DFT results

Formula  Method  Remark  Result
PtSb on an AlGaN2 (000-1) substrate  DFT (r2SCAN)  -  interface energy 2.04 J/m²
interface between Cr (110) and orthorhombic perovskite-structured LaInO3 (100)  r2SCAN+rVV10  -  spacing 1.21 Å
interface between Be (0001) and rhombohedral trifluoride-structured AlF3 (11−20)  r2SCAN+rVV10  -  spacing 2.89 Å
interface between Zn (0001) and wurtzite-structured ZnO (10−10)  r2SCAN+rVV10  -  spacing 2.24 Å
Sn0.03125Ge0.96875/Sn0.09375Si0.90625 heterojunction grown on Ge(001)  HSE06+SOC  -  electron barrier from the first layer into the second -0.547 eV; hole barrier from the first layer into the second 0.494 eV; calculated first layer's gap 0.614 eV
Be on H-terminated diamond(111)  r2SCAN with HSE06 band edges  this method failed its lab check  electron barrier 4.80 eV; hole barrier 0.50 eV
orthorhombic AlInN2 (100) [wurtzite (11-20)] on a tetragonal CuGaS2 (101) substrate  r2SCAN+rVV10 with HSE06 band edges  -  valence offset (film less substrate) -1.33 eV; conduction offset (film less substrate) -1.00 eV
cubic InSb (110) with a hexagonal Ti (10-10) overlayer  r2SCAN+rVV10 with HSE06 band edges  this method failed a lab check: a barrier's change between two metals on one substrate  hole barrier 0.45 eV
FeB4 on a 3C-SiC (001) substrate  r2SCAN with HSE06 band edges  this method failed its lab check  electron barrier 0.76 eV; hole barrier 1.46 eV
I4/mcm TiSb2(112) on P-3m1 CaZn2P2(0001)  r2SCAN+rVV10 with HSE06 band edges  this method failed a lab check: a barrier's change between two metals on one substrate  electron barrier 0.87 eV; hole barrier 0.62 eV
cubic NbRuSb (110)/cubic GaN (110) stack  r2SCAN+rVV10  -  work of separation 2.22 J/m²; shortest distance across 2.15 Å; interface dipole -0.43 eV
tetragonal Nb5Si3 (101)/hexagonal WN (0001) stack  r2SCAN+rVV10  -  work of separation 5.97 J/m²; shortest distance across 2.52 Å; contact potential -1.35 eV
interface between Ir (111) and C (111) (diamond type)  r2SCAN+rVV10 with HSE06 band edges  -  electron barrier 4.03 eV
SrSi on Si(110), with segregated Ga  r2SCAN with HSE06 band edges  this method failed its lab check  electron barrier 0.49 eV; hole barrier 0.63 eV
tetragonal AgGaTe2 (110) on a rhombohedral CuAlO2 (01-12) substrate  r2SCAN+rVV10 with HSE06 band edges  -  valence offset (film less substrate) 1.32 eV; conduction offset (film less substrate) -1.12 eV
Zn0.4375Hg0.5625S/MgS heterojunction grown on GaAs(001)  HSE06+SOC  -  electron barrier from the first layer into the second 1.785 eV; hole barrier from the first layer into the second 1.348 eV; calculated first layer's gap 1.402 eV; calculated second layer's gap 4.534 eV